Simulation summary

With MACE-MPA-0 (machine-learned potential), we obtain for tetragonal PtRhCu<sub>6</sub> in P4/mmm a shear modulus (Hill average) of 55.30 GPa, a Young's modulus (Hill average) of 147.4 GPa, an elastic constant C11 of 181.3 GPa, an elastic constant C12 of 128.0 GPa, an elastic constant C13 of 130.6 GPa and an elastic constant C33 of 185.0 GPa.